{"formula": "Pt4Zr3As4", "sg": "#121", "xc": "HISS", "calculated band gap E_g [eV]": 1.24}
{"formula": "(10-10)-oriented Sn7Ti10 surface", "sg": "#162", "case": "film thickness 14.1 Å", "xc": "HISS", "calculated band gap E_g [eV]": 0.00}
{"formula": "Al3B2As5", "sg": "#44", "xc": "PBEsol+D3", "calculated band gap E_g [eV]": 0.63}
{"formula": "MoGeO4", "sg": "I41md", "xc": "HSE06", "remark": "doubtful", "calculated band gap E_g [eV]": 0.51}
{"formula": "SnLa2O5", "sg": "#55", "xc": "optB86b-vdW", "calculated band gap E_g [eV]": 2.35}
{"formula": "Sr2Zr3O8", "sg": "C2/m", "xc": "LC-ωPBE", "calculated band gap E_g [eV]": 11.27}
{"formula": "CaAuAs", "sg": "P-6m2", "case": "(11-20) surface, 6.5 Å film", "xc": "HSE06", "calculated band gap E_g [eV]": 0.00}
{"formula": "(100)-oriented Al7Ga5 surface", "sg": "#12", "case": "film thickness 19.7 Å", "xc": "r2SCAN+D4+SOC", "calculated band gap E_g [eV]": 0.00}